| Formula | Symmetry | System | Method | Remark | Conduction band minimum below the vacuum level [eV] |
|---|---|---|---|---|---|
| Sc2CS | P6_3/mmc, hexagonal | (11-20) surface plane, 8.5 Å film | N12 | - | 3.58 |
| Ba4Bi2S | C2/m | (110) surface, 8.9 Å film | TASK | - | 0.52 |
| Cd2HgSSe2 | P3m1, trigonal | (11-20) surface plane, 8.5 Å film | TASK | - | 3.82 |
| Sr2CaI6 | C2/m, monoclinic | two-dimensional structure, 1 layer | vdW-DF2 | - | 2.76 |
| OsSbTe | P2_1/c, monoclinic | (100) surface plane, 12.1 Å film | optB88-vdW | - | 4.58 |
| CsH2N | P21/m | (010) surface, 10.4 Å film | LDA | - | 1.26 |
| LiBeAs | P63mc | (11-20) surface, 3.8 Å film | HSE06 | - | 2.51 |
| Sr2PdO4 | Pbam, orthorhombic | (010) surface plane, 4.9 Å film | r2SCAN | - | 2.83 |
| Li2CaAg2As2 | R-3m, rhombohedral | (10-11) surface plane, 7.5 Å film | SCAN+rVV10 | - | 3.25 |
| Rb3TaSe2Po2 | Fmm2 | (110) surface, 12.7 Å film | LDA | - | 3.39 |
| MgPb3S3Se | Cm, monoclinic | (010) surface plane, 6.1 Å film | TASK | - | 3.13 |
| LiC2HO2 | P-1 | (010) surface, 14.1 Å film | HSE06@PBE | - | 2.76 |
| Mg2CdZnO4 | Cm, monoclinic | (010) surface plane, 5.0 Å film | HSE06 | - | 3.21 |
| CdZn3S3Te | Cm | (010) surface, 5.9 Å film | HSE12s | - | 3.24 |
| N2S3Cl2 | P2_1, monoclinic | two-dimensional structure, 1 layer | LDA | doubtful | 4.51 |
| In3Ga2AsSb4 | Imm2, orthorhombic | (100) surface plane, 6.7 Å film | r2SCAN | - | 4.47 |
| Sr2CN2F2 | P-3m1, trigonal | (11-20) surface plane, 4.0 Å film | GAM | - | 1.49 |
| In2Ga2Se5Te | Cm, monoclinic | two-dimensional structure, 1 layer | PBEsol+D3 | doubtful | 5.02 |
| LaHS2 | P2_1/m, monoclinic | (110) surface plane, 10.1 Å film | HSEsol | - | 1.33 |
| V2Cr2GaSe8 | Imm2, orthorhombic | (110) surface plane, 5.0 Å film | r2SCAN | - | 5.38 |
| CaV2O6 | C2/c | (110) surface, 14.0 Å film | WC | - | 3.59 |
| PbSbO2I | Cmcm, orthorhombic | (100) surface plane, 8.6 Å film | HISS | - | 4.18 |
| K2IrO4 | C2/m, monoclinic | (001) surface plane, 5.8 Å film | r2SCAN | - | 3.03 |
| CsMgInAs2 | C2/m, monoclinic | (010) surface plane, 4.4 Å film | N12-SX | - | 2.23 |